Calculated properties

crystal & symmetry & case & theory & remark & result \\
\hline
trigonal Ba$_3$ScZr$_2$O$_9$ & P$\bar{3}$m1 & K$_\text{Ba}$ (site 2 of 2), 1 in every 6 substituted & rev-vdW-DF2 & - & density of states within about 0.4 eV of the Fermi energy 0.660 states/eV per atom \\
trigonal YPdSn & P31m & Pt$_\text{Pd}$ (next to 6 Sn and 3 Y), 1 in every 9 substituted & HISS & - & density of states within about 0.4 eV of the Fermi energy 0.295 states/eV per atom \\
CaCuO2 & P4/mmm & Ta substituting for Cu, 1 in 8 & HSE06 & - & density of states within about 0.4 eV of the Fermi energy 0.143 states/eV per atom \\
hexagonal Ba$_4$SrGaAl$_5$ & P$\bar{6}$m2 & neutral v$_\text{Ba}$ (16-fold site), cell size N$_{atoms}$ = 44 & r²SCAN+SOC & - & density of states within about 0.4 eV of the Fermi energy 0.643 states/eV per atom \\
AgCuSnTe3 & P21/m & - & BEEF-vdW & - & density of states within about 0.4 eV of the Fermi energy 0.499 states/eV per atom \\
tetragonal BaPtAl$_6$ & P4/mmm & - & SCAN & - & density of states within about 0.4 eV of the Fermi energy 0.296 states/eV per atom \\
rhombohedral Hf$_3$TiAl$_8$ & R3m & Nb$_\text{Hf}$ (next to 12 Al, 1 Hf and 3 Ti), 1 in every 12 substituted & r²SCAN+SOC & - & density of states within about 0.4 eV of the Fermi energy 0.396 states/eV per atom \\
Zr2TiFe2Cu & I4/mmm & - & PBEsol & - & density of states within about 0.4 eV of the Fermi energy 0.880 states/eV per atom; mixing energy relative to Zr$_3$Fe$_2$Cu and Ti$_3$Fe$_2$Cu in the P4/mmm structure 38.66 meV atom⁻¹ \\
TiO & P-62m & Na substituting for Ti (6-fold site), 1 in 18 & OFR2 & - & density of states within about 0.4 eV of the Fermi energy 0.224 states/eV per atom \\
Mg8SbAs3N2 & Amm2 & - & HSE06 & - & density of states within about 0.4 eV of the Fermi energy 0.358 states/eV per atom \\
TiNi2Te3 & P21/m & Hf substituting for Ti, 1 in 4 & r²SCAN+rVV10 & - & density of states within about 0.4 eV of the Fermi energy 0.761 states/eV per atom \\
trigonal Ta$_2$Sn$_2$S$_7$Se & P3m1 & P$_\text{S}$ (site 1 of 7), 1 in every 28 substituted & HSE06+D3(BJ) & - & density of states within about 0.4 eV of the Fermi energy 0.258 states/eV per atom \\
tetragonal SrRu$_2$BGe$_2$ & P4/mmm & neutral v$_\text{Sr}$, cell size N$_{atoms}$ = 24 & r2SCAN & - & density of states within about 0.4 eV of the Fermi energy 0.209 states/eV per atom \\
trigonal Nb$_2$Si$_3$C$_5$ & P3m1 & - & HSE06 & - & density of states within about 0.4 eV of the Fermi energy 0.270 states/eV per atom \\
monoclinic Ca$_2$Au$_3$Sn$_2$ & C2/m & neutral Ca$_\text{Au}$ (3-fold site), cell size N$_{atoms}$ = 42 & r²SCAN+SOC & - & density of states within about 0.4 eV of the Fermi energy 0.316 states/eV per atom \\
tetragonal Ti$_5$Zn$_2$Al & I4/mmm & Nb$_\text{Ti}$ (next to 4 Al and 8 Ti), 1 in every 20 substituted & HSE06 & - & density of states within about 0.4 eV of the Fermi energy 0.714 states/eV per atom \\
monoclinic Ir$_2$Cu$_3$Al$_5$ & C2/m & Zn$_\text{Cu}$ (10-fold site), 1 in every 12 substituted & HSE06 & - & density of states within about 0.4 eV of the Fermi energy 0.269 states/eV per atom \\
hexagonal BaAuCu & P$\bar{6}$m2 & Ni$_\text{Au}$, 1 in every 8 substituted & LDA & doubtful & density of states within about 0.4 eV of the Fermi energy 0.409 states/eV per atom \\
Mo3S3Br & R-3 & neutral S vacancy, 28-atom cell & r2SCAN & - & density of states within about 0.4 eV of the Fermi energy 0.505 states/eV per atom \\
Cu2HgGeS2Te2 & Fmm2 & Zn substituting for Cu, 1 in 8 & r2SCAN & - & density of states within about 0.4 eV of the Fermi energy 0.147 states/eV per atom \\
hexagonal NbSe$_2$ & P$\bar{6}$m2 & Pb$_\text{Nb}$ (site 3 of 3), 1 in every 12 substituted & r²SCAN+D3(BJ) & - & density of states within about 0.4 eV of the Fermi energy 0.668 states/eV per atom \\
L12 TaRh$_3$ & - & - & optB88-vdW & - & density of states within about 0.4 eV of the Fermi energy 0.636 states/eV per atom \\
ZrReSe$_4$ & - & In$_\text{Re}$ in a sheet, 1 in every 6 substituted & HSEsol & - & density of states within about 0.4 eV of the Fermi energy 0.281 states/eV per atom \\
trigonal TiV$_3$C$_2$P$_2$ & P3m1 & Se$_\text{P}$ (next to 3 Ti and 3 V), 1 in every 8 substituted & TM & - & density of states within about 0.4 eV of the Fermi energy 0.415 states/eV per atom \\
tetragonal Ca$_2$RuIr$_3$Si$_4$ & P$\bar{4}$m2 & Sr$_\text{Ca}$, 1 in every 8 substituted & r²SCAN+SOC & - & density of states within about 0.4 eV of the Fermi energy 0.428 states/eV per atom \\
cubic TaCo$_2$ & Fd$\bar{3}$m & W$_\text{Ta}$, 1 in every 8 substituted & LDA & - & density of states within about 0.4 eV of the Fermi energy 1.452 states/eV per atom; spin polarization P close to the Fermi level -5.04 %; largest on-site spin moment 0.191 μ_B \\
monoclinic Au$_3$In$_4$ & C2/m & neutral v$_\text{In}$ (6-fold site), cell size N$_{atoms}$ = 28 & r2SCAN & - & density of states within about 0.4 eV of the Fermi energy 0.380 states/eV per atom \\
HfCrAl4 & Pmma & - & HSE06 & - & density of states within about 0.4 eV of the Fermi energy 0.330 states/eV per atom; spin polarization P close to the Fermi level -31.64 %; largest on-site spin moment 2.525 μ_B \\
CsCl-type PdAl & - & Sn$_\text{Pd}$, 12.5% Sn-doped & HISS & - & density of states within about 0.4 eV of the Fermi energy 0.179 states/eV per atom \\
monoclinic Nb$_2$Mo$_2$C$_3$ & C2/m & Sc$_\text{Nb}$, 1 in every 8 substituted & MS-B86bl & - & density of states within about 0.4 eV of the Fermi energy 0.382 states/eV per atom \\
tetragonal Nb$_5$Mo$_3$ & P4/mmm & - & HSE06 & - & density of states within about 0.4 eV of the Fermi energy 0.756 states/eV per atom \\
tetragonal HfIrRhSn & I$\bar{4}$m2 & Ta$_\text{Hf}$, 1 in every 8 substituted & mBEEF & - & density of states within about 0.4 eV of the Fermi energy 0.475 states/eV per atom \\